First-principles data

ordered BiSI0.75Cl0.25 (Cm) by r2SCAN+D3(BJ) => average volume per atom 32 Å3/atom
ordered Ga0.5Al0.5As (P3m1) by PBEsol => average volume per atom 23 Å3/atom